The (110) facet of YScN<sub>2</sub> [P4/mmm] (11.8 Å slab) was studied in DFT-LDA (remark: doubtful: it includes the strain energy of another functional's geometry), where its surface energy σ equals 1.22 J/m².
The (10-10) surface of L11 NiCu [R-3m] (3.6 Å film) was studied in PET-OMat-S (machine-learned potential), where its surface energy σ equals 2.05 J/m².
The (100) surface of RuIrNiSi6 [Imm2] (5.8 Å film) was studied in GGA-PBEsol, where its surface energy σ equals 1.50 J/m².
The (11-20) facet of BaTl<sub>2</sub> [P6<sub>3</sub>/mmc] (10.5 Å slab) was studied in GGA-PBEsol, where its surface energy σ equals 0.65 J/m².